crystal	symmetry	system	method	density of states within about 0.4 eV of the Fermi energy [states/eV per atom]	spin polarisation in the vicinity of the Fermi level [%]	largest atomic spin magnetic moment [μ_B]	strain energy E_s [meV atom⁻¹]	average in-plane stress (tensile positive) [GPa]
chromium manganese antimonide Cr2MnSb3	#164	ε_biax = +0.5% in the (0001) plane	DFT (PBEsol)	0.632	8.18	2.799	0.471	0.836